Task: estimate the transition-state theory on rev-vdW-DF2//r2SCAN+rVV10 result for MoO2Cl2 adsorbed on a full inhibitor layer of (dimethylamino)trimethylsilane (bound by SiMe3(NMe2) → SiC5H14N* + ½ H2; 1.9 per nm²), less one molecule per cell, on bare copper(110) (in-plane cell area 1.08 nm², pressure of the gas 10 Pa) (remark: not checked against measurements; with estimated vibrations).
Answer: log10 of the fractional coverage of physisorbed or chemisorbed intact molecules in equilibrium with the gas at 400 °C, not counting reactions -0.1

Q: What does transition-state theory on optB88-vdW//r2SCAN+rVV10 give for W(CO)6 adsorbed on a full inhibitor layer of (dimethylamino)trimethylsilane (bound by SiMe3(NMe2) → SiC5H14N* + ½ H2; 2.0 per nm²) on bare tungsten(110) (in-plane cell area 1.48 nm², pressure of the gas 10 Pa) (remark: not checked against measurements; with estimated vibrations)?
A: The log10 of the fractional coverage of physisorbed or chemisorbed intact molecules in equilibrium with the gas at 250 °C, not counting reactions is -7.6.

Q: What does transition-state theory on optB88-vdW//r2SCAN+rVV10 give for trimethylindium adsorbed on a full inhibitor layer of butanethiol (bound by BuSH → C4H9S* + ½ H2; 5.6 per nm²), less one molecule per cell, on clean TiN (100) facet (in-plane cell area 1.78 nm², pressure of the gas 10 Pa) (remark: not checked against measurements; its electronic state is in doubt; the reference layer relaxed to a lower form; with estimated vibrations)?
A: The log10 of the fractional coverage of physisorbed or chemisorbed intact molecules in equilibrium with the gas at 250 °C, not counting reactions is -7.7.

Q: What does transition-state theory on r2SCAN+rVV10 give for Mo(CO)6 adsorbed on a full inhibitor layer of acetic acid (bound by AcOH → C2H3O* + O* + ½ H2; 3.9 per nm²) on bare molybdenum(110) (in-plane cell area 1.54 nm², pressure of the gas 10 Pa) (remark: not checked against measurements; with estimated vibrations)?
A: The log10 of the fractional coverage of physisorbed or chemisorbed intact molecules in equilibrium with the gas at 250 °C, not counting reactions is -7.8.

Task: estimate the transition-state theory on rev-vdW-DF2//r2SCAN+rVV10 result for HfCl4 adsorbed on a full inhibitor layer of butanoic acid (bound by nPrCOOH + OH* → C4H7O2* + H2O; 5.0 per nm²) on amorphous HfO₂ surface bearing 6.7 OH groups per nm² (in-plane cell area 1.19 nm², pressure of the gas 10 Pa) (remark: not checked against measurements; one patch of a glass that a learned potential made; with estimated vibrations).
Answer: log10 of the fractional coverage of physisorbed or chemisorbed intact molecules in equilibrium with the gas at 250 °C, not counting reactions -9.5

Q: What does transition-state theory on rev-vdW-DF2//r2SCAN+rVV10 give for H2 adsorbed on a full inhibitor layer of ethanol (bound by EtOH + OH* → C2H5O* + H2O; 3.4 per nm²) on amorphous WO₃ slab with a surface OH density of 4.1 per nm², modeling the native oxide on tungsten (in-plane cell area 1.46 nm², pressure of the gas 10 Pa) (remark: r2SCAN+rVV10 missed its lab check on layers' densities and losses; one patch of a glass that a learned potential made)?
A: The log10 of the fractional coverage of physisorbed or chemisorbed intact molecules in equilibrium with the gas at 250 °C, not counting reactions is -7.4.

Q: What does transition-state theory on rev-vdW-DF2//r2SCAN+rVV10 give for (1-ethyl-1,4-cyclohexadiene)(ethylbenzene)ruthenium adsorbed on 4H-SiC(0001), with one OH on each top Si atom (0.98 nm² cell, gas at 10 Pa) (remark: not checked against measurements; crowded by its periodic images; on the hexagonally stacked one of this polytype's two terraces)?
A: The log10 of the fractional coverage of physisorbed or chemisorbed intact molecules in equilibrium with the gas at 250 °C, not counting reactions is -7.6.

Q: What does transition-state theory on r2SCAN+rVV10 give for WOCl4 adsorbed on a full inhibitor layer of aniline (bound by aniline + OH* → C6H6N* + H2O; 4.5 per nm²), less one molecule per cell, on amorphous Al₂O₃ surface bearing 7.2 OH groups per nm² (in-plane cell area 1.11 nm², pressure of the gas 10 Pa) (remark: not checked against measurements; one patch of a glass that a learned potential made; the slab has a lower form; with estimated vibrations)?
A: The log10 of the fractional coverage of physisorbed or chemisorbed intact molecules in equilibrium with the gas at 400 °C, not counting reactions is -8.4.

Task: estimate the transition-state theory on ωB97M-V//r2SCAN+rVV10 result for bis(cyclopentadienyl)nickel adsorbed on SiOCH model surface of methylated a-SiO₂ (2.8 Si-CH₃/nm², 1.4 OH/nm²) (in-plane cell area 1.45 nm², pressure of the gas 10 Pa) (remark: not checked against measurements; one patch of a glass that a learned potential made; the slab may have a lower form).
Answer: log10 of the fractional coverage of physisorbed or chemisorbed intact molecules in equilibrium with the gas at 250 °C, not counting reactions -6.7

Q: What does transition-state theory on optB88-vdW//r2SCAN+rVV10 give for tetrakis(dimethylamido)hafnium adsorbed on a full inhibitor layer of diethyl disulfide (bound by Et2S2 → 2 C2H5S*; 2.5 per nm²), less one molecule per cell, on bare ruthenium(0001) (in-plane cell area 1.57 nm², pressure of the gas 10 Pa) (remark: not checked against measurements; with estimated vibrations)?
A: The log10 of the fractional coverage of physisorbed or chemisorbed intact molecules in equilibrium with the gas at 250 °C, not counting reactions is -7.6.

Task: estimate the transition-state theory on r2SCAN+rVV10 result for MoO2Cl2 adsorbed on a full inhibitor layer of acetylacetone (enol) (bound by Hacac + OH* → C5H7O2* + H2O; 2.8 per nm²), less one molecule per cell, on (0001) surface of wurtzite CoO bearing 5.7 bridging OH groups per square nanometre, representing cobalt native oxide (in-plane cell area 1.40 nm², pressure of the gas 10 Pa) (remark: not checked against measurements; with estimated vibrations).
Answer: log10 of the fractional coverage of physisorbed or chemisorbed intact molecules in equilibrium with the gas at 400 °C, not counting reactions 0.0

Task: estimate the transition-state theory on optB88-vdW//r2SCAN+rVV10 result for HfCl4 adsorbed on a full inhibitor layer of butanethiol (bound by BuSH + NH2* → C4H9S* + NH3; 3.4 per nm²) on (2×1)-reconstructed Si(100) with each dimer capped by one NH₂ and one H (NH₂ groups all on the same side of the row) (in-plane cell area 1.18 nm², pressure of the gas 10 Pa) (remark: not checked against measurements; with estimated vibrations).
Answer: log10 of the fractional coverage of physisorbed or chemisorbed intact molecules in equilibrium with the gas at 250 °C, not counting reactions -3.7

Task: estimate the transition-state theory on r2SCAN+rVV10 result for MoCl5 adsorbed on a full inhibitor layer of butanethiol (bound by BuSH → C4H9S* + H*; 3.6 per nm²) on bare CoSi2(111), ending in a Si-Co-Si trilayer (1.10 nm² cell, gas at 10 Pa) (remark: not checked against measurements; each molecule is taken to wait as the bound ion; the adsorbed precursor is ionized, so this holds only at about one per cell; with estimated vibrations).
Answer: log10 of the fractional coverage of physisorbed or chemisorbed intact molecules in equilibrium with the gas at 400 °C, not counting reactions -0.5

Q: What does transition-state theory on optB88-vdW//r2SCAN+rVV10 give for tris(acetylacetonato)ruthenium adsorbed on bare cobalt(0001) (in-plane cell area 1.47 nm², pressure of the gas 10 Pa) (remark: not checked against measurements; crowded by its periodic images; the adsorbed molecule has a nearly broken bond)?
A: The log10 of the fractional coverage of physisorbed or chemisorbed intact molecules in equilibrium with the gas at 250 °C, not counting reactions is 0.0.

Task: estimate the transition-state theory on r2SCAN+rVV10 result for H2O adsorbed on a full inhibitor layer of (dimethylamino)trimethylsilane (bound by SiMe3(NMe2) + H* → SiC3H9* + C2H7N; 2.5 per nm²) on amorphous RuO₂ film on Ru(0001) bearing 3.8 OH/nm² (model of the native oxide on Ru) (in-plane cell area 1.57 nm², pressure of the gas 10 Pa) (remark: this method missed its lab check on layers' densities and losses; one patch of a glass that a learned potential made).
Answer: log10 of the fractional coverage of physisorbed or chemisorbed intact molecules in equilibrium with the gas at 250 °C, not counting reactions -4.1

Task: estimate the transition-state theory on optB88-vdW//r2SCAN+rVV10 result for MoCl5 adsorbed on a full inhibitor layer of bis(dimethylamino)dimethylsilane (bound by SiMe2(NMe2)2 → SiC4H12N* + C2H6N*; 1.3 per nm²), less one molecule per cell, on bare cubic TaN(100), distorted (in-plane cell area 1.54 nm², pressure of the gas 10 Pa) (remark: not checked against measurements; its electronic state is in doubt; the ideal slab's distortion is peculiar to this cell; with estimated vibrations).
Answer: log10 of the fractional coverage of physisorbed or chemisorbed intact molecules in equilibrium with the gas at 400 °C, not counting reactions 0.0

Task: estimate the transition-state theory on r2SCAN+rVV10 result for tetrakis(dimethylamido)hafnium adsorbed on a full inhibitor layer of bis(dimethylamino)dimethylsilane (bound by SiMe2(NMe2)2 + H* → SiC4H12N* + C2H7N; 2.0 per nm²), less one molecule per cell, on amorphous MoO₃ with 4.1 × 10¹⁴ OH/cm² (model of Mo native oxide) (in-plane cell area 1.46 nm², pressure of the gas 10 Pa) (remark: not checked against measurements; one patch of a glass that a learned potential made; with estimated vibrations).
Answer: log10 of the fractional coverage of physisorbed or chemisorbed intact molecules in equilibrium with the gas at 250 °C, not counting reactions 0.0

Q: What does transition-state theory on rev-vdW-DF2//r2SCAN+rVV10 give for H2O adsorbed on a full inhibitor layer of butanal (bound by butanal → C4H7O* + ½ H2; 5.4 per nm²) on bare platinum(111) (in-plane cell area 1.67 nm², pressure of the gas 10 Pa) (remark: r2SCAN+rVV10 missed its lab check on layers' densities and losses)?
A: The log10 of the fractional coverage of physisorbed or chemisorbed intact molecules in equilibrium with the gas at 250 °C, not counting reactions is -11.6.

Task: estimate the transition-state theory on HSE06-D3(BJ)//r2SCAN+rVV10 result for HfCl4 adsorbed on a full inhibitor layer of (3-aminopropyl)triethoxysilane (bound by APTES → SiC9H22NO3* + H*; 1.7 per nm²), less one molecule per cell, on non-crystalline Si₃N₄ with 4.3 surface NH₂ and 4.3 surface NH per square nanometer (in-plane cell area 1.16 nm², pressure of the gas 10 Pa) (remark: not checked against measurements; one patch of a glass that a learned potential made; the slab has a lower form; with estimated vibrations).
Answer: log10 of the fractional coverage of physisorbed or chemisorbed intact molecules in equilibrium with the gas at 250 °C, not counting reactions 0.0

Task: estimate the transition-state theory on optB88-vdW//r2SCAN+rVV10 result for MoF6 adsorbed on bare tantalum(110) (in-plane cell area 1.23 nm², pressure of the gas 10 Pa) (remark: not checked against measurements; the adsorbed molecule has a nearly broken bond).
Answer: log10 of the fractional coverage of physisorbed or chemisorbed intact molecules in equilibrium with the gas at 250 °C, not counting reactions 0.0